Calculated properties

According to HSEsol, the (10-10) surface of MgSc2B6 (space group P6/mmm) (4.7 Å film) has an electron work function of 4.30 eV.

According to MS-B86bl, Au substituting for Pd (next to 2 In and 10 Pd) in Pd5In (space group R32) (1 in 20) (remark: doubtful: it includes the strain energy of another functional's geometry) has a substitution energy of -0.07 eV.